Zn2PdTi (space group No. 123) by PBEsol => lattice constant a 3.005 Å, lattice constant c 6.349 Å, density 8.258 g/cm³, mean distance to the nearest neighbour 2.622 Å, shortest distance between two atoms 2.591 Å
Mg3S2Se (space group No. 119), neutral Mg self-interstitial, 30-atom cell, from the pure elements by LDA (remark: doubtful: it includes the strain energy of another functional's geometry) => formation energy 3.00 eV
CoReP (010) surface (space group No. 62), 5.7 Å film by PET-OMat-S (machine-learned potential) => surface energy 2.25 J/m2
CuPt-ordered In0.5Ga0.5As (11-20) surface, 8.3 Å film by PBE+D3(BJ) (remark: doubtful: it includes the strain energy of another functional's geometry) => surface energy 0.66 J/m2
ordered AlTe0.25S0.25Se0.5 (space group No. 156) by LDA+SOC => highest zone-centre vibration of the computed cell 456.6 cm⁻¹, energy of mixing from Al2TeSe and Al2SSe in the P-6m2 structure 21.24 meV/atom
MoHfP (10-10) surface (space group No. 189), 17.8 Å film by PET-MAD-S 1.6 (machine-learned potential) => surface energy 2.36 J/m2
ordered In0.5Al0.5ScO3 (space group No. 8) by MACE-MPA-0 (machine-learned potential) => elastic Debye temperature 478.2 K
B-Nb2O5 (space group C2/c), N substituting for O (next to 3 Nb), 1 in 20 by WC => net spin moment of the cell 1 μB, largest spin moment on one atom 0.636 μB
SnTiCd2O6 (space group No. 146) by BLYP (remark: doubtful) => hole mass (harmonic mean over directions) 1.314 m_e
GeCSi6 (space group No. 146), Ga atom occupying a Ge lattice site, 1 in 4 by PBEsol => density of states within about 0.4 eV of the Fermi level 0.132 states/eV per atom
GeSi2N4 (space group No. 9), Bi atom occupying a Ge lattice site, 1 in 4 by SevenNet-0+D3(BJ) (machine-learned potential) => substitution energy 3.56 eV
Zn5S2Se2Te (space group Imm2) by MACE-MPA-0 (machine-learned potential) => shear modulus (Hill average) 24.54 GPa, Young's modulus (Hill average) 64.27 GPa, Poisson's ratio (Hill average) 0.310, longitudinal speed of sound in a polycrystal 4.303 km/s, transverse speed of sound in a polycrystal 2.259 km/s, elastic Debye temperature 263.1 K
iron (111) surface (space group No. 225), 9.8 Å film by r2SCAN (remark: doubtful: it includes the strain energy of another functional's geometry) => surface energy 2.95 J/m2; vs experimental value: Fe (bcc, Im-3m): mean surface energy 2.1 J/m²
NiFe2 (space group No. 164), Pt atom occupying a Ni lattice site, 1 in 9 by PBEsol => substitution energy -0.29 eV
PtTiSi (001) surface (space group No. 62), 3.7 Å film by PBE => work function 3.85 eV
Cr2MoGe6 (001) surface (space group No. 21), 20.0 Å film by PBEsol (remark: doubtful) => computed band gap 0.00 eV